First-principles data

r2SCAN+rVV10 run on adsorbate-free Ru(0001), reaction ZnEt* → Zn* + Et* (further dissociation; following ZnEt2 → ZnEt* + Et*; the grafted Zn is bonded to three Ru of the surface), 1.01 nm² cell finished: Bader partial charge of the reacting ruthenium atom at the transition state = 0.00 e, Bader partial charge of the reacting zinc atom at the transition state = 0.42 e, Bader partial charge of the reacting carbon atom at the transition state = -0.33 e
transition-state theory on optB88-vdW//r2SCAN+rVV10 run on a-Si₃N₄ slab terminated by NH₂ (4.3 nm⁻²) and NH (4.3 nm⁻²), bis(cyclopentadienyl)dimethylhafnium adsorbed on a full inhibitor layer of acetic acid (bound by AcOH + NH2* → C2H3O2* + NH3; 4.3 per nm²), 1.16 nm² cell (remark: not checked against measurements; one patch of a glass that a learned potential made; the slab has a lower form; with estimated vibrations) finished: molecular desorption activation energy from the local Arrhenius slope at 250 °C = 0.96 eV, lg(k_des/s⁻¹), molecular desorption, T = 150 °C = 6.3, lg(k_des/s⁻¹), molecular desorption, T = 250 °C = 8.5, lg(k_des/s⁻¹), molecular desorption, T = 350 °C = 10.0
r2SCAN+rVV10 with HSE06 band edges run on zinc-blende InSb [F-43m], Ta on In's site (remark: a charge may not be stable; this method missed its lab check) finished: most positive stable charge = 2 e
HSE06 run on w-aluminum nitride, vacancy on the Al sublattice adjacent to H in an interstitial position (V_Al–Hᵢ), charge +1, spin 3/2, about Cs symmetry, nucleus: Al with 4 N at 1.87 to 1.88 Å, 1.88 Å from the atom with the most spin, mean of 2 alike, the lower in isotropic coupling's size of 2 such (remark: a state with opposed spins is lower; the ground state is unsure; the isotropic part lacks core polarization) finished: ²⁷Al principal hyperfine constant A_ii (smallest in magnitude) = -8.50 MHz, aluminum-27 A-tensor principal value ranked second by magnitude = -9.63 MHz, principal ²⁷Al hyperfine coupling of largest magnitude = -9.90 MHz
HSE06 on r2SCAN geometries run on amorphous In-Ga-Zn oxide (In:Ga:Zn = 2:2:1), metal with a share of the trapped electrons at interstitial H (charge -1; with two electrons trapped on metals) (remark: such values missed their lab check, which had only other elements; a learned potential made the glass; some sites may ionize in a larger cell; some sites aren't minima in HSE06; some sites include a lasting rearrangement of the glass; most sites are probably less stable than at charge +1) finished: absolute value of C_Q(¹¹⁵In), averaged over 39 In-occupied sites = 278 MHz, ¹¹⁵In quadrupole coupling e²qQ/h (C_Q), smallest magnitude among 39 sites occupied by In = 112 MHz, ¹¹⁵In nuclear quadrupole coupling constant C_Q (absolute value, maximum over 39 indium sites) = 496 MHz, ¹¹⁵In NQCC (C_Q) magnitude scatter (1σ, N = 39 In sites) = 86 MHz, ¹¹⁵In NMR quadrupolar coupling magnitude abs(C_Q), averaged over the 10 sites with 3 In–O bonds each = 325 MHz, ¹¹⁵In NMR quadrupolar coupling magnitude abs(C_Q), averaged over the 18 sites with 4 In–O bonds each = 277 MHz
rev-vdW-DF2//r2SCAN+rVV10 run on amorphous SiO2 with 4.1 F per nm², ligand transfer F* + BCl3 → Cl* + BFCl2, which hands Cl to a top Si atom (originally bonded to 3 O and 1 F), 1.45 nm² cell (remark: r2SCAN+rVV10 missed its lab check on barriers; one patch of a glass that a learned potential made) finished: E_a from the adsorbed state = 1.54 eV, saddle-point energy relative to the separated reactants = 1.16 eV, reverse barrier from the adsorbed products = 1.34 eV, overall activation barrier including product desorption (maximum energy increase from any state to a subsequent one) = 1.54 eV
transition-state theory on rev-vdW-DF2//r2SCAN+rVV10 run on hydroxylated m-ZrO₂(1̄11), bridging OH coverage 4.5 nm⁻², dimethylbis(methylcyclopentadienyl)hafnium adsorbed, 1.33 nm² cell, gas at 10 Pa (remark: not checked against measurements) finished: log10(equilibrium coverage) of the molecularly adsorbed species at 250 °C, as a fraction of sites and with reactions neglected = -6.0
rev-vdW-DF2 run on Al(CH3) adsorbed on Mo(110) finished: smallest bond length between Al of the adsorbate and Mo of the surface = 2.65 Å, d(Al–C) in the adsorbate = 1.96 Å, d(C–H) in the adsorbate = 1.10 Å
PBE0-D3(BJ)//ωB97X-D3(BJ) run on an intermediate of the gas-phase reaction Hf(N(CH3)2)4 + cyclo[NHSiH2NHSiH2] → Hf(NHSiH2NHSiH2N(CH3)2)(N(CH3)2)3, singlet, with both the old and the new bonds; second reactant: a molecular model of a silazane ring of two Si; surface modeled: silicon nitride (remark: not checked against measurements; a structure keeps a stray imaginary mode) finished: ΔH(298 K) relative to separated reactants = -77.5 kJ mol⁻¹
harmonic transition-state theory on r2SCAN+rVV10//rev-vdW-DF2 run on Mo(NH₂)(OH)* → Mo(NH)(OH)* + H* on the Mo/N-terminated β-Mo₂N(001) surface (remark: the same calculation in rev-vdW-DF2 missed its lab check on barriers; the program warned about an electronic state) finished: base-10 logarithm of the forward reaction rate constant in s⁻¹ at 200 °C = 2.8, base-10 logarithm of the forward reaction rate constant in s⁻¹ at 300 °C = 4.7, base-10 logarithm of the forward reaction rate constant in s⁻¹ at 400 °C = 6.0, base-10 logarithm of the per-site reverse rate constant in s⁻¹ at 300 °C and unit coverages = 1.1
HSE06 (relaxed in HSE06) run on N on O's site in amorphous In-Ga-Zn oxide (In:Ga:Zn = 2:1:2), at an O site originally bonded to Ga at 1.82 Å, Ga at 1.85 Å, Zn at 1.98 Å (remark: a learned potential made the glass; not checked against measurements, and a related check on crystals missed; one site in one model) finished: reaction energy ΔE for V_O (charge 0) + ½N₂ → filled site (charge -1) with E_F at the conduction band minimum (negative if favourable) = 0.18 eV, reaction energy ΔE for V_O (charge +2) + ½N₂ → filled site (charge -1) with E_F at the conduction band minimum (negative if favourable) = 0.65 eV
LAK ΔSCF on r2SCAN geometries run on InGaZnO₄ (amorphous, low density, 5.24 g/cm³), O atom (neighbours Zn at 1.90 Å (which has 3 O), Zn at 1.90 Å (3 O), Zn at 1.95 Å (4 O); 2.81 Å from the defect) at an O vacancy holding one H (charge +1; as H on metal; the missing O was bonded to 1 In and 2 Zn; nearest metals In at 1.9 Å, Zn at 2.2 Å, Zn at 2.3 Å, Zn at 3.3 Å and In at 4.1 Å) (remark: not checked against measurements; a learned potential made the glass; includes a lasting rearrangement of the glass; without the cell's charged background, about 0.2 eV higher per unit of positive charge) finished: O 1s binding energy relative to the average for oxygen in the defect-free film = -0.32 eV
r²SCAN run on diamond-cubic germanium, Ag substitutional (Ag_Ge), net spin 2 μB at charge -1 and 1 μB at charge -2 (remark: the spin is unsure; such values missed their lab check) finished: free-to-bound emission linewidth at 0 K (hole capture in charge state -2) = 0.05 eV
DLPNO-CCSD(T)/CBS//B3LYP-D4 plus ωB97M-V/SMD solvation run on reaction of HF with GeF₃–SiH₃ (model compound for SiGe) that cleaves the Ge–Si linkage in aqueous solution, 3 further explicit waters, etchant at 1 mol/L, an alternative to the lowest path found, associative path (remark: this method missed its lab check; ωB97M-V's barriers for Ge and SiGe are far above those from measured etch rates) finished: Δ‡G at 25 °C (greatest increase from the reactants or any preceding local minimum) = 213.3 kJ mol⁻¹
scalar-relativistic MP2 run on isolated neutral Ru–Pd atom pair, lowest electronic state found, spin-unrestricted (remark: less sure, as one determinant describes the pair poorly; unlike r2SCAN's) finished: net number of unpaired electrons at 1.8 Å = 2
r²SCAN run on β-gallium oxide, Ge replacing Ga adjacent to H in an interstitial position (Ge_Ga–Hᵢ), charge 0, at a 4-fold site of Ga, C1 symmetry, local vibrational mode: the 2nd highest of 3, mainly a stretch of Ga-H finished: fractional contribution of the defect's hydrogen atom to the kinetic energy of the mode = 0.95
LDA run on HfO₂:Sr (9.38 cat%) in the monoclinic P21/c phase with compensating V_O on 4.69% of sites, stress-free, one quasi-random Hf29Sr3O61 cell finished: mean static dielectric constant at fixed strain = 17.2, ε_min^S (static, smallest principal value) = 14.9, middle eigenvalue of the static dielectric tensor at fixed strain = 17.8, maximum principal static dielectric constant, strain-clamped = 18.9
r2SCAN+rVV10 run on SiH₄/wz-ZnO(101̄0), hydroxylated (terminal OH: 3.0 nm⁻², bridging OH: 3.0 nm⁻², H₂O: 3.0 nm⁻²), coverage 0.75 per nm², intact finished: distortion energy of the surface on adsorption = 0.00 eV, energy cost of distorting the adsorbate from its free geometry to its adsorbed geometry = 0.00 eV, interaction term of the adsorption energy, with adsorbate and surface in their deformed geometries = -0.32 eV, nonlocal dispersion component of E_ads = -0.17 eV, ΔE_ZPE on adsorption = 0.04 eV, highest normal-mode wavenumber of the adsorbate in the harmonic approximation = 2245 cm^-1
transition-state theory on RPBE//r2SCAN+rVV10 run on In₀.₂₅Ga₀.₇₅N (101̄0) surface, otherwise clean, reaction Mg(C5H5)2(g) + NH2* → NH(MgC5H5)* + C5H6(g) (exchange with a surface group; the two bonds swap partners) at a surface Ga atom, a neighbouring N bears H, 1.39 nm² cell (remark: not checked against measurements; a higher saddle may lie on the way; a lower path may exist; crowded by its periodic images; one random arrangement of the alloy; the products lie above the transition state; the saddle covers only a later part of the step) finished: log10(k/s⁻¹) from the start of the reaction path at 700 °C = 6.0, log10(k/s⁻¹) from the start of the reaction path at 900 °C = 7.2, log10(k/s⁻¹) from the start of the reaction path at 1100 °C = 8.1
HISS run on regular silicon-silicon bond near the interface of SiO₂ on Si₀.₅Ge₀.₅(001) biaxially strained to match silicon, 1.6 Å into the Si0.5Ge0.5 from interface 1, total charge 0, reaction: Si-Si + H2 → Si-H + H-Si (remark: one path at one site in one model; not checked against measurements) finished: energy of the transition state with respect to the neutral site plus free H₂ = 2.68 eV, formation energy of the final state from the neutral site and gas-phase H₂ = 0.77 eV
TASK run on O vacancy near the interface of amorphous HfO₂ on monolayer MoS₂, 1.1 Å into the amorphous HfO2 from interface 1 (remark: one site in one model; shallow levels aren't counted; the defect moves or rebonds away from this site; a lower structure may be missing) finished: stable charge state across the band gap of monolayer MoS₂ = 2 e
PBEsol on r2SCAN geometries run on ditantalum nitride [P3̄1m, #162], vacancy-mediated Ag diffusion, on Ta's site, paired with a vacancy of Ta (remark: not checked against measurements) finished: E_b(solute–vacancy), with E_b > 0 for attraction = 0.41 eV
rev-vdW-DF2 run on C₂H₂* → 2 CH* on Si-precovered Rh(111) (15.9 Si/nm²), 1.01 nm² cell finished: breaking C–C bond length in the transition state = 2.04 Å, ν_imag of the transition state (magnitude, slab frozen) = 485 cm^-1, net atomic Bader charges summed over the adsorbate in the transition state = -2.66 e, zero-point energy correction to the forward activation energy = -0.07 eV
r²SCAN run on (100) face of TiN with no adsorbed species, recoil ejection of N from the surface, kick along the outward normal to the N atom, which has 5 N-Ti bonds to the surface and is outermost, 0.71 nm² cell at 0 K (remark: not checked against measurements) finished: energy cost of removing a neutral nitrogen atom with all atomic positions fixed = 8.37 eV
r2SCAN+rVV10 run on Zr₂Al₂O₇ (amorphous), reaction Al-O + H2O → Al-OH + H-O of one molecule with one Al-O bond, at one 1.75 Å bond picked for a low transition state, with the attacked Al bonded to 4 O, and the leaving O to 2 Al and 1 Zr at angles of 108° and 112° to the bond (remark: a learned potential made the glass; other bonds change too; the molecule falls apart with no barrier; the attacked bond doesn't fully break) finished: zero-point energy correction to the reaction energy (relative to the free gas and the empty glass) = 0.14 eV
B2GP-PLYP-D3(BJ)//ωB97X-D3(BJ) run on the gas-phase ion-pair formation e⁻ + ZrOI2 → ZrI2⁺ + O⁻ + e⁻ (remark: not checked against measurements) finished: thermodynamic threshold energy at 0 K = 13.30 eV
r2SCAN+rVV10 run on Si(100)-(2×1) with the dangling bond of every dimer atom saturated by one F, Cl atom (in Cl2HSi; bonded to Si; one of 2 alike) of reacted SiHCl3 (split into Cl2FHSi (with F from the slab, with no bond to the surface) and Cl (on Si)), coverage 0.85 per nm² (remark: other products may be lower) finished: length of the Cl–Si bond = 2.02 Å, Δz above the uppermost heavy atom of the adsorbate-free surface = 2.6 Å
ωB97M-V//ωB97X-D3(BJ) run on gaseous Si2H4, name: disilene finished: E(cation//cation) − E(cation//neutral) = -0.14 eV
optB88-vdW//rev-vdW-DF2 run on adsorbed BH₂Cl on Ni(111) (remark: the same calculation in rev-vdW-DF2 missed its lab check on binding energies) finished: adsorption Gibbs free energy ΔG_ads(T, p) at T = 200 °C and p = 10 Pa, harmonic approximation = -0.51 eV, adsorption Gibbs free energy ΔG_ads(T, p) at T = 300 °C and p = 10 Pa, harmonic approximation = -0.25 eV, adsorption Gibbs free energy ΔG_ads(T, p) at T = 400 °C and p = 10 Pa, harmonic approximation = 0.00 eV
ωB97M-V/SMD//B3LYP-D4 with 12 explicit outer waters run on [Fe(C₆H₅O₇)(H₂O)₃]⁻(aq), octahedral, quintet, ligand bound by 1 alcohol OH and 2 carboxyl O, protonated at coordinated alcohol O; ligand, in any protonation state: citrate finished: total outer-water charge (IAO) = -0.23 e
LAK + Landauer transport run on Ti-terminated rock-salt TiN(111) / bcc Mo(110) junction, listed from the bottom up, matched at 9:10 surface cells, strained by up to 0.7%, close-packed rows parallel (remark: the same calculation in r2SCAN missed its lab check on sharp joins of pure metals; an idealized interface) finished: area-normalized resistance = 1.50 fΩ m², mean probability of reflection for electrons arriving from the underlying TiN = 67.6 %, ⟨R⟩ for electrons impinging from the top Mo lead = 61.2 %, conductance per area from the Landauer formula = 0.4289 ×10¹⁵ S/m²
LAK on r2SCAN geometries run on amorphous In-Ga-Zn oxide (In:Ga:Zn = 1:1:2), O atom (neighbours Ga at 1.80 Å (which has 4 O), Ga at 2.06 Å (6 O), In at 2.11 Å (5 O); 3.51 Å from the defect) at an O vacancy (charge 0; the missing O was bonded to 1 In, 1 Ga and 2 Zn; nearest metals Zn at 1.6 Å, Zn at 1.7 Å, In at 2.1 Å, Ga at 2.9 Å and Ga at 3.7 Å) (remark: such values missed their lab check; a learned potential made the glass; includes a lasting rearrangement of the glass) finished: C_Q (e²qQ/h) of ¹⁷O = 3.79 MHz, asymmetry parameter of the nuclear quadrupole interaction = 0.84